{"compound": "amorphous InGaZnO4 generated with a cooling rate of 3 K/ps", "system": "Zn atom (bonded to 4 O; 3.77 Å from the defect) at interstitial H (charge -1; as H on metal; nearest metals Ga at 1.6 Å, In at 2.1 Å, Zn at 2.6 Å, Zn at 3.2 Å and Zn at 3.3 Å)", "method": "LAK on r2SCAN geometries", "remark": "such values missed their lab check; a learned potential made the glass; usually not the lowest form at this charge; includes a lasting rearrangement of the glass", "⁶⁷Zn NMR quadrupolar coupling parameter C_Q [MHz]": 31.8}